Simulation summary

## monoclinic KVO2(OH)2 (potassium dihydrogen vanadate) [P21, No. 4]
r2SCAN results
separation between the self-trapped electron level and the bottom of the conduction band: 3.52 eV
self-trapping energy of the electron polaron: 1.59 eV
V-centered electron polaron level depth: 3.52 eV

## rhombohedral YBiSc2(BO3)4 [R-3, No. 148]
r2SCAN results
separation between the self-trapped electron level and the bottom of the conduction band: 2.45 eV
self-trapping energy of the electron polaron: 0.91 eV
E_ST (electron localised on a metal or metalloid): 0.91 eV